Calculated properties

BaMo2TcO9 (P-3m1) was studied in r²SCAN+U, where its volume equals 13.4 Å³/atom. Zr3O5(O2) (Immm) was studied in r²SCAN+rVV10, where its volume equals 10.9 Å³/atom. Within DFT-r2SCAN, La3Y2Si5 (Pnma) is found to have a volume of 24.1 Å³/atom. RbSrFe3O6 (P21) was studied in r²SCAN+U, where its volume equals 18.2 Å³/atom.